Calculated properties

Q: What does transition-state theory on optB88-vdW//r2SCAN+rVV10 give for the reaction [C11H19O2]* + Ru(EtCp)2 → EtCp* + [C11H19O2]Ru(EtCp)* (Ru(EtCp)2 = bis(ethylcyclopentadienyl)ruthenium) at a full inhibitor layer of 2,2,6,6-tetramethyl-3,5-heptanedione (enol) (bound by Hthd + OH* → C11H19O2* + H2O; 1.4 per nm²), less one molecule per cell, on non-crystalline SiO2 with 4.1 surface OH groups per square nanometer (lateral cell area 1.45 nm², under 10 Pa of gas) (remark: not checked against measurements; from a constrained structure, not a true saddle; one patch of a glass that a learned potential made; the final products' energy is unknown; the slab has a lower form; with estimated vibrations)?
A: The log10 of the site-normalized net reaction rate in s⁻¹ at 150 °C, with competing channels neglected is -62.9, the log10 of the site-normalized net reaction rate in s⁻¹ at 250 °C, with competing channels neglected is -50.3 and the log10 of the site-normalized net reaction rate in s⁻¹ at 350 °C, with competing channels neglected is -42.4.